DFT results

r2SCAN predicts that orthorhombic LaGa4Al (Cmcm) has an ε′(633 nm) of -20 and an imaginary part of the relative permittivity at 633 nm of 25.

r2SCAN predicts that rhombohedral Cu3Se2 (R3m) has an ε′(633 nm) of 4.8 and an imaginary part of the relative permittivity at 633 nm of 1.6.

r2SCAN gives orthorhombic Sc5ZrGa6 (Cmmm) an ε′(633 nm) of -2.3 and an imaginary part of the relative permittivity at 633 nm of 27.

r2SCAN+rVV10 gives monoclinic AuSn3As (C2/m) an ε′(633 nm) of -0.74 and an imaginary part of the relative permittivity at 633 nm of 21.

r2SCAN predicts that orthorhombic Cu4Au3In (Pmma) has an ε′(633 nm) of -15 and an imaginary part of the relative permittivity at 633 nm of 9.0.

r2SCAN gives rhombohedral Sc4Rh2PtIn (R-3m) an ε′(633 nm) of -2.3 and an imaginary part of the relative permittivity at 633 nm of 6.8.

r2SCAN gives Sc4GaSnC2 (P-6m2) an ε′(633 nm) of -0.70 and an imaginary part of the relative permittivity at 633 nm of 16.

r2SCAN gives Sr2ZnIn (P4/mmm) an ε′(633 nm) of -6.8 and an imaginary part of the relative permittivity at 633 nm of 14.

r2SCAN+rVV10 gives rhombohedral CaLa3Y3Se8 (R-3m) an ε′(633 nm) of 1.5 and an imaginary part of the relative permittivity at 633 nm of 2.2.

r2SCAN gives hexagonal Hf6RhAs2 (P-62m) an ε′(633 nm) of -2.1 and an imaginary part of the relative permittivity at 633 nm of 26.

r2SCAN+rVV10 predicts that SrZn2Bi2 (I4/mmm) has an ε′(633 nm) of 6.7 and an imaginary part of the relative permittivity at 633 nm of 19.

r2SCAN gives orthorhombic Ni5Ga3 (Pbam) an ε′(633 nm) of -9.1 and an imaginary part of the relative permittivity at 633 nm of 18.

r2SCAN gives La2Pd9Ga (Cmmm) an ε′(633 nm) of -4.8 and an imaginary part of the relative permittivity at 633 nm of 24.

r2SCAN predicts that Sr2Pd2Ga (Immm) has an ε′(633 nm) of -6.1 and an imaginary part of the relative permittivity at 633 nm of 9.0.

r2SCAN+rVV10 gives monoclinic Au3Bi2Sb2 (C2/m) an ε′(633 nm) of -13 and an imaginary part of the relative permittivity at 633 nm of 20.

r2SCAN gives trigonal BaCaZn2In2 (P-3m1) an ε′(633 nm) of -2.9 and an imaginary part of the relative permittivity at 633 nm of 21.

r2SCAN gives ScPtAu2 (P4mm) an ε′(633 nm) of 14 and an imaginary part of the relative permittivity at 633 nm of 15.

r2SCAN+U predicts that orthorhombic Ni(O2)F (C2221) has an ε′(633 nm) of 1.2 and an imaginary part of the relative permittivity at 633 nm of 1.1.

r2SCAN predicts that tetragonal SrZn12 (I4/mmm) has an ε′(633 nm) of -22 and an imaginary part of the relative permittivity at 633 nm of 36.

r2SCAN predicts that pyrochlore In2Ir2O7 has an ε′(633 nm) of 5.6 and an imaginary part of the relative permittivity at 633 nm of 0.09.

r2SCAN gives monoclinic Ca3MgCu2 (C2/m) an ε′(633 nm) of -9.5 and an imaginary part of the relative permittivity at 633 nm of 7.2.

r2SCAN gives LaMg4Al2 (Cmmm) an ε′(633 nm) of -14 and an imaginary part of the relative permittivity at 633 nm of 27.

r2SCAN predicts that rhombohedral NbZn3Al3 (R-3m) has an ε′(633 nm) of 6.5 and an imaginary part of the relative permittivity at 633 nm of 12.

r2SCAN+rVV10 gives BiScSe (P4/nmm) an ε′(633 nm) of -2.4 and an imaginary part of the relative permittivity at 633 nm of 10.